Simulation summary

With DFT-r2SCAN, we obtain for tetragonal Al4Ir3Rh (space group #139) a density of 12.23 g/cm³, an energy above competing phases of 2 meV/atom, a cohesive energy of 6.22 eV/atom and a states at Fermi level of 0.27 per eV per atom.
With r2SCAN+rVV10, we obtain for cubic ZrNH (space group #216) (nonmagnetic calculation) a density of 5.65 g/cm³ and a cohesive energy of 5.71 eV/atom.
With DFT-r2SCAN, we obtain for trigonal Au2Pt3 (space group #164) a density of 20.14 g/cm³, a cohesive energy of 4.72 eV/atom and a states at Fermi level of 0.969 per eV per atom.
Calculations on TlHg2TaO6 (space group R-3) with r2SCAN+rVV10 yield a density of 11.09 g/cm³ and a cohesive energy of 4.37 eV/atom.
With DFT-r2SCAN, we obtain for monoclinic W2Tb2Si2C (space group #12) a density of 10.14 g/cm³, an energy above competing phases of -46 meV/atom and a states at Fermi level of 0.25 per eV per atom.
With DFT-r2SCAN, we obtain for cubic Th3PoO8 (space group #221) a density of 9.95 g/cm³, an energy above competing phases of 42 meV/atom and a cohesive energy of 6.94 eV/atom.
Calculations on LiPtAl2 (space group Fm-3m) with DFT-r2SCAN yield a density of 7.69 g/cm³, a cohesive energy of 4.50 eV/atom and a states at Fermi level of 0.23 per eV per atom.
Calculations on CuCl (space group Pa-3) with DFT-r2SCAN yield a density of 4.76 g/cm³, an energy above competing phases of 77 meV/atom and a cohesive energy of 3.13 eV/atom. As measured, CuCl (F-43m) has a cohesive energy of 3.16 eV per atom (heats of formation). As measured, CuCl (nantokite, F-43m) has a density of 4.14 g/cm³ (measured specific gravity).
With DFT-r2SCAN, we obtain for monoclinic NbCs3O4 (space group #11) a density of 4.57 g/cm³, an energy above competing phases of -146 meV/atom and a cohesive energy of 4.85 eV/atom.
Calculations on orthorhombic Zr2ThCaSb2 (space group #51) with r2SCAN+rVV10 yield a density of 7.21 g/cm³, an energy above competing phases of 75 meV/atom, a cohesive energy of 5.15 eV/atom and a states at Fermi level of 0.54 per eV per atom.
With r2SCAN+rVV10, we obtain for cubic Pt3CaS4 (space group #223) a density of 8.68 g/cm³, a cohesive energy of 5.06 eV/atom and a states at Fermi level of 0.032 per eV per atom.
Calculations on monoclinic Rh2NbScAs2 (space group #11) with DFT-PBEsol yield a density of 8.83 g/cm³ and a states at Fermi level of 0.29 per eV per atom.